GaBN<sub>2</sub> in P-6m2, No. 187
functional: vdW-DF-cx
computed band gap: 1.44 eV

GaScO3 in R3, on the lattice of GaAlO3
functional: PBEsol
computed band gap: 4.77 eV